Simulation summary

| compound | theory | remark | result |
|---|---|---|---|
| bilayer V2NiSe4 | r2SCAN+rVV10 | - | normal stiffness 61.5 GPa/nm; shear stiffness 18.2 GPa/nm |
| CuF(OH) homobilayer | r2SCAN+rVV10 | this method failed a lab check: normal stiffness | normal stiffness 393.5 GPa/nm |